Calculated properties

compound, case, theory, remark, result
substitutional Cl at the O site in amorphous In2O3, "charge +1, as a chloride ion, with Cl bonded to In at 2.49 Å, In at 2.58 Å, In at 2.66 Å", r2SCAN, a learned potential made the glass; a lower form of another sort isn't counted, "ω_max of the defect (harmonic, host fixed) 299 cm-1; net atomic charge of that Cl from Bader analysis -0.67 e"
AlI3(ads) on RhAl(110) with Al/Rh termination, -, rev-vdW-DF2, "some starts fell apart, so it may be short-lived", "d(Al_ads–Rh_surf), shortest 2.36 Å; shortest Al-Al bond length at the adsorbate/surface interface 3.06 Å; d(I_ads–Rh_surf), shortest 2.79 Å; longest aluminum-iodine bond length in the adsorbate 2.81 Å"